First-principles data

r²SCAN run on FeIr₄Al₃ intermetallic (No. 123) finished: magnetic moment per atom = 0.57 μB per atom
PBEsol run on Re₃Pt₁₂Co intermetallic (No. 123) finished: magnetic moment per atom = 0.15 μB per atom
r²SCAN run on calcium nickel nitride Ca₂NiN₂ (No. 139), +2.4% shear strain between [001] and [110] finished: magnetic moment per atom = 0.00 μB per atom
r²SCAN+D3(BJ) run on vanadium zirconium platinum sulfide VZrPt₂S₈ (No. 156), at 0.5 GPa finished: magnetic moment per atom = 0.09 μB per atom